First-principles data

## a-InGaZnO (In:Ga:Zn = 2:1:2), O atom (bonded to 1 In and 2 Ga; 2.70 Å from the defect) at an O vacancy (charge 0; the missing O was bonded to 2 Ga and 1 Zn; nearest metals Ga at 1.3 Å, Zn at 1.9 Å, Ga at 2.7 Å, Zn at 2.8 Å and In at 3.4 Å)
HSE06 on r²SCAN geometries results
remark: such values missed their lab check; a learned potential made the glass; includes a lasting rearrangement of the glass
oxygen-17 quadrupolar coupling C_Q: 5.93 MHz

## a-InGaZnO (In:Ga:Zn = 4:1:1), O atom (bonded to 3 In; 2.83 Å from the defect) at an O vacancy holding one H (charge -1; as H on metal; the missing O was bonded to 4 In; nearest metals In at 1.9 Å, In at 1.9 Å, In at 2.2 Å, In at 2.7 Å and In at 3.9 Å)
HSE06 on r²SCAN geometries results
remark: such values missed their lab check; a learned potential made the glass; it may ionize in a larger cell; metals trap two of the electrons, and in HSE06 such forms are almost never as stable as charge +1
oxygen-17 quadrupolar coupling C_Q: 5.48 MHz

## amorphous oxide of In and Ga in the atomic ratio 2:1, O atom (bonded to 4 In; to 3 In without the defect; 3.80 Å from the defect) at an O vacancy with one H 2.6 Å away (charge -1; as H on metal; the missing O was bonded to 3 In and 1 Ga; the metals nearest to the vacant site are In at 1.7 Å, Ga at 2.2 Å, In at 2.2 Å, Ga at 2.5 Å and Ga at 3.5 Å)
LAK on r²SCAN geometries results
remark: such values missed their lab check; a learned potential made the glass; metals trap two of the electrons, and in HSE06 such forms are almost never as stable as charge +1
oxygen-17 quadrupolar coupling C_Q: 3.07 MHz

## Ga2O3 in the amorphous state, O atom (bonded to 3 Ga; 3.57 Å from the defect) at an O vacancy with one H 2.5 Å away (charge -1; as H on metal; the missing O was bonded to 3 Ga; the metals nearest to the vacant site are Ga at 1.1 Å, Ga at 1.6 Å, Ga at 2.5 Å, Ga at 3.1 Å and Ga at 3.4 Å)
LAK on r²SCAN geometries results
remark: such values missed their lab check; a learned potential made the glass; metals trap two of the electrons
oxygen-17 quadrupolar coupling C_Q: 5.73 MHz

## a-InGaZnO (In:Ga:Zn = 1:4:1), O atom (bonded to 1 In and 2 Ga; to 2 In and 2 Ga without the defect; 2.57 Å from the defect) at an O vacancy with one H 2.5 Å away (charge +1; as H on metal; the missing O was bonded to 3 Ga; the metals nearest to the vacant site are Ga at 1.8 Å, Ga at 2.2 Å, Ga at 2.3 Å, Zn at 2.8 Å and Ga at 3.1 Å)
LAK on r²SCAN geometries results
remark: such values missed their lab check; a learned potential made the glass
oxygen-17 quadrupolar coupling C_Q: 3.65 MHz

## amorphous In-Ga oxide (In:Ga = 1:1), O atom (bonded to 2 In and 1 Ga; to 1 In and 2 Ga without the defect; 2.62 Å from the defect) at interstitial H (charge +1; as a hydroxyl; nearest metals In at 2.5 Å, In at 2.6 Å, In at 2.7 Å, Ga at 2.8 Å and Ga at 2.8 Å)
LAK on r²SCAN geometries results
remark: such values missed their lab check; a learned potential made the glass; includes a lasting rearrangement of the glass
oxygen-17 quadrupolar coupling C_Q: 4.78 MHz

## amorphous In-Ga-Zn oxide (In:Ga:Zn = 3:1:1), O atom (bonded to 2 In and 1 Ga; to 1 In, 1 Ga and 1 Zn without the defect; 2.50 Å from the defect) at an O vacancy holding two H (charge 0; as two H on metals; the missing O was bonded to 4 In; nearest metals In at 2.1 Å, In at 2.2 Å, In at 2.4 Å, In at 2.6 Å and In at 3.8 Å)
LAK on r²SCAN geometries results
remark: such values missed their lab check; a learned potential made the glass; the structure isn't a minimum in HSE06
oxygen-17 quadrupolar coupling C_Q: 5.82 MHz

## amorphous In-Ga-Zn oxide (In:Ga:Zn = 3:2:1), O atom (bonded to 1 In, 1 Ga and 1 Zn; 3.78 Å from the defect) at an O vacancy with one H 3.5 Å away (charge -1; as H on metal; the missing O was bonded to 1 Ga and 3 Zn; the metals nearest to the vacant site are Zn at 1.5 Å, Ga at 1.7 Å, Zn at 2.0 Å, In at 3.3 Å and Ga at 3.5 Å)
LAK on r²SCAN geometries results
remark: such values missed their lab check; a learned potential made the glass; metals trap two of the electrons, and in HSE06 such forms are almost never as stable as charge +1
oxygen-17 quadrupolar coupling C_Q: 4.95 MHz

## amorphous oxide of In and Zn in the atomic ratio 5:1, O atom (bonded to 4 In at 2.07 to 2.24 Å), quenched, defect-free, sample ID 7
HSE06 on r²SCAN geometries results
remark: such values missed their lab check; a learned potential made the glass; the sign means little, as η is near 1
oxygen-17 quadrupolar coupling C_Q: -2.31 MHz

## amorphous Ga-Zn oxide (Ga:Zn = 1:2), O atom (bonded to 2 Ga and 1 Zn at 1.80 to 2.01 Å), defect-free, quenched sample 4
HSE06 on r²SCAN geometries results
remark: such values missed their lab check; a learned potential made the glass; the sign means little, as η is near 1
oxygen-17 quadrupolar coupling C_Q: -4.93 MHz

## a-InGaZnO (In:Ga:Zn = 1:3:6), O atom (bonded to 1 In, 1 Ga and 2 Zn; 3.62 Å from the defect) at interstitial H (charge +1; as a hydroxyl; nearest metals Ga at 2.4 Å, Ga at 2.5 Å, Zn at 2.6 Å, Zn at 2.7 Å and Ga at 2.9 Å)
DFT (r2SCAN) results
remark: such values missed their lab check; a learned potential made the glass
oxygen-17 quadrupolar coupling C_Q: 2.89 MHz
asymmetry η_Q of the quadrupole coupling tensor: 0.32

## amorphous oxide of In and Ga in the atomic ratio 1:5, O atom (bonded to 3 Ga; 2.72 Å from the defect) at interstitial H (charge -1; as H on metal; nearest metals Ga at 1.5 Å, Ga at 2.2 Å, Ga at 2.6 Å, Ga at 3.2 Å and Ga at 3.3 Å)
HSE06 on r²SCAN geometries results
remark: such values missed their lab check; a learned potential made the glass; usually not the lowest form at this charge
oxygen-17 quadrupolar coupling C_Q: 5.00 MHz

## amorphous oxide of In and Ga in the atomic ratio 1:2, O atom (bonded to 2 In and 2 Ga; 2.43 Å from the defect) at an O vacancy holding one H (charge +1; as H on metal; the missing O was bonded to 3 In and 1 Ga; nearest metals Ga at 1.9 Å, In at 2.1 Å, In at 2.3 Å, In at 2.7 Å and In at 3.6 Å)
LAK on r²SCAN geometries results
remark: such values missed their lab check; a learned potential made the glass
oxygen-17 quadrupolar coupling C_Q: 2.85 MHz

## amorphous Ga-Zn oxide (Ga:Zn = 2:1), O atom (bonded to 3 Ga; 3.17 Å from the defect) at an O vacancy (charge +2; the missing O was bonded to 2 Ga and 1 Zn; nearest metals Ga at 2.0 Å, Ga at 2.4 Å, Zn at 2.9 Å, Ga at 3.0 Å and Zn at 3.7 Å)
DFT (r2SCAN) results
remark: such values missed their lab check; a learned potential made the glass; includes a lasting rearrangement of the glass
oxygen-17 quadrupolar coupling C_Q: 5.05 MHz
asymmetry η_Q of the quadrupole coupling tensor: 0.25

## amorphous oxide of Ga and Zn in the atomic ratio 5:1, O atom (bonded to 2 Ga and 2 Zn at 1.88 to 2.09 Å), quenched, defect-free, sample ID 3
DFT (r2SCAN) results
remark: such values missed their lab check; a learned potential made the glass
oxygen-17 quadrupolar coupling C_Q: 2.00 MHz
asymmetry η_Q of the quadrupole coupling tensor: 0.69

## amorphous oxide of In and Zn in the atomic ratio 1:3, O atom (bonded to 2 In and 2 Zn; to 3 In and 2 Zn without the defect; 2.79 Å from the defect) at an O vacancy with one H 3.4 Å away (charge -1; as H on metal; the missing O was bonded to 3 In and 1 Zn; the metals nearest to the vacant site are In at 1.7 Å, Zn at 2.0 Å, Zn at 2.2 Å, Zn at 2.7 Å and Zn at 3.0 Å)
HSE06 on r²SCAN geometries results
remark: such values missed their lab check; a learned potential made the glass; it may ionize in a larger cell; metals trap two of the electrons, and in HSE06 such forms are almost never as stable as charge +1
oxygen-17 quadrupolar coupling C_Q: 3.07 MHz

## amorphous oxide of In and Zn in the atomic ratio 2:1, O atom (bonded to 3 In and 1 Zn at 1.97 to 2.33 Å), quenched, defect-free, sample ID 7
HSE06 on r²SCAN geometries results
remark: such values missed their lab check; a learned potential made the glass
oxygen-17 quadrupolar coupling C_Q: 1.11 MHz

## a-InGaZnO (In:Ga:Zn = 1:3:2), O atom (bonded to 2 Ga and 1 Zn at 1.82 to 1.96 Å), quenched, defect-free, sample ID 8
DFT (r2SCAN) results
remark: such values missed their lab check; a learned potential made the glass
oxygen-17 quadrupolar coupling C_Q: 5.35 MHz
asymmetry η_Q of the quadrupole coupling tensor: 0.30

## amorphous oxide of In and Zn in the atomic ratio 1:5, O atom (bonded to 1 In and 3 Zn; 2.64 Å from the defect) at an O vacancy (charge 0; the missing O was bonded to 1 In and 3 Zn; nearest metals Zn at 1.3 Å, Zn at 1.5 Å, Zn at 2.1 Å, In at 2.6 Å and In at 3.4 Å)
HSE06 on r²SCAN geometries results
remark: such values missed their lab check; a learned potential made the glass; includes a lasting rearrangement of the glass
oxygen-17 quadrupolar coupling C_Q: -3.40 MHz

## a-InGaZnO (In:Ga:Zn = 2:1:3), O atom (bonded to 4 Zn at 1.96 to 2.02 Å), quenched, defect-free, sample ID 4
HSE06 on r²SCAN geometries results
remark: such values missed their lab check; a learned potential made the glass
oxygen-17 quadrupolar coupling C_Q: -2.65 MHz

## amorphous oxide of In and Zn in the atomic ratio 1:2, O atom (bonded to 2 In and 1 Zn; 1.52 Å from the defect) at interstitial H (charge -1; as a hydroxyl; nearest metals Zn at 2.3 Å, Zn at 2.5 Å, In at 2.6 Å, In at 2.6 Å and In at 2.8 Å)
DFT (r2SCAN) results
remark: such values missed their lab check; a learned potential made the glass; it may ionize in a larger cell; metals trap two of the electrons, and in HSE06 such forms are almost never as stable as charge +1; includes a lasting rearrangement of the glass
oxygen-17 quadrupolar coupling C_Q: 3.09 MHz
asymmetry η_Q of the quadrupole coupling tensor: 0.66

## amorphous oxide of Ga and Zn in the atomic ratio 1:1, O atom (bonded to 2 Ga and 1 Zn; 3.84 Å from the defect) at interstitial H (charge -1; as H on metal; nearest metals Zn at 1.7 Å, Zn at 1.8 Å, Ga at 3.0 Å, Ga at 3.1 Å and Ga at 3.1 Å)
LAK on r²SCAN geometries results
remark: such values missed their lab check; a learned potential made the glass; usually not the lowest form at this charge
oxygen-17 quadrupolar coupling C_Q: 4.61 MHz

## amorphous InGaZnO4 with a low mass density of 4.75 g cm⁻³, O atom (bonded to 1 In, 1 Ga and 1 Zn; 3.79 Å from the defect) at an O vacancy holding one H (charge -1; as H on metal; the missing O was bonded to 2 In, 1 Ga and 1 Zn; nearest metals In at 1.7 Å, Ga at 2.0 Å, In at 2.4 Å, Zn at 2.7 Å and Zn at 3.4 Å)
HSE06 on r²SCAN geometries results
remark: such values missed their lab check; a learned potential made the glass; it may ionize in a larger cell; metals trap two of the electrons, and in HSE06 such forms are almost never as stable as charge +1
oxygen-17 quadrupolar coupling C_Q: 4.95 MHz

## amorphous oxide of In and Ga in the atomic ratio 3:1, O atom (bonded to 3 In and 1 Ga; 2.59 Å from the defect) at interstitial H (charge -1; as H on metal; nearest metals In at 1.8 Å, In at 2.3 Å, Ga at 2.4 Å, Ga at 2.6 Å and Ga at 2.9 Å)
HSE06 on r²SCAN geometries results
remark: such values missed their lab check; a learned potential made the glass; it may ionize in a larger cell; usually not the lowest form at this charge
oxygen-17 quadrupolar coupling C_Q: -2.20 MHz